Calculated properties

tetragonal Gd2O2BrCl (P4mm, #99) by r2SCAN+rVV10 -> n-type DOS effective mass 2.1 m_0, effective density of states at the conduction band edge at room temperature 7.8e+19 cm^-3, energy offset of the next same-spin conduction band 0.14 eV, E_CBM(opposite spin) − E_CBM 0.07 eV, effective mass (holes) 1.9 m_0, DOS effective mass m*_DOS (holes) 3.2 m_0
CsNaAgCl3 (P21/m) by r2SCAN+rVV10 -> n-type DOS effective mass 0.59 m_0, effective density of states at the conduction band edge at room temperature 1.1e+19 cm^-3, energy offset of the second conduction band from the first 1.95 eV, effective mass (holes) 4.0 m_0, DOS effective mass m*_DOS (holes) 6.3 m_0, effective DOS Nv (T = 300 K) 4e+20 cm^-3
cubic La3Au3Sb4 (I-43d, #220) by r2SCAN+rVV10 -> n-type DOS effective mass 0.52 m_0, effective density of states at the conduction band edge at room temperature 9.5e+18 cm^-3, energy offset of the second conduction band from the first 0.00 eV, effective mass (holes) 1.4 m_0, DOS effective mass m*_DOS (holes) 6.3 m_0, effective DOS Nv (T = 300 K) 3.9e+20 cm^-3
monoclinic C12H17NS2 (P2_1, #4) by r2SCAN+rVV10 -> n-type DOS effective mass 4.8 m_0, effective density of states at the conduction band edge at room temperature 2.6e+20 cm^-3, energy offset of the second conduction band from the first 0.33 eV, effective mass (holes) 8.6 m_0, DOS effective mass m*_DOS (holes) 6.4 m_0, effective DOS Nv (T = 300 K) 4e+20 cm^-3
tetragonal MgZn3S4 (I-42m, #121) by r2SCAN -> n-type DOS effective mass 0.22 m_0, effective density of states at the conduction band edge at room temperature 2.6e+18 cm^-3, energy offset of the second conduction band from the first 0.76 eV, effective mass (holes) 0.93 m_0, DOS effective mass m*_DOS (holes) 2.7 m_0, effective DOS Nv (T = 300 K) 1.1e+20 cm^-3
trigonal AcZnGeH (P3m1, #156) by r2SCAN -> n-type DOS effective mass 0.22 m_0, effective density of states at the conduction band edge at room temperature 2.6e+18 cm^-3, energy offset of the second conduction band from the first 2.33 eV, effective mass (holes) 0.18 m_0, DOS effective mass m*_DOS (holes) 0.35 m_0, effective DOS Nv (T = 300 K) 5.1e+18 cm^-3
orthorhombic MnSiPO (Pmc2_1, #26) by r2SCAN -> n-type DOS effective mass 2.8 m_0, effective density of states at the conduction band edge at room temperature 1.2e+20 cm^-3, energy offset of the next same-spin conduction band 0.05 eV, effective mass (holes) 0.98 m_0, DOS effective mass m*_DOS (holes) 2.4 m_0, effective DOS Nv (T = 300 K) 9.3e+19 cm^-3
orthorhombic CsLi2(NH2)3 (Cmcm, #63) by r2SCAN+rVV10 -> n-type DOS effective mass 0.48 m_0, effective density of states at the conduction band edge at room temperature 8.2e+18 cm^-3, energy offset of the second conduction band from the first 0.93 eV, effective mass (holes) 1.6 m_0, DOS effective mass m*_DOS (holes) 2.3 m_0, effective DOS Nv (T = 300 K) 8.8e+19 cm^-3